We ran r²SCAN on sodium oxalate [I4₁/amd, No. 141] and found that its calculated density is 2.56 g/cc, its signed distance to the hull of all other phases (positive above) is 78 meV/atom and its energy of cohesion is 5.18 eV/atom.
When Zr₃Tc₃Si₂B [P6̄2m, No. 189] is calculated with r²SCAN, the signed distance to the hull of all other phases (positive above) is 57 meV/atom and the density of states at the Fermi energy is 0.56 per eV per atom.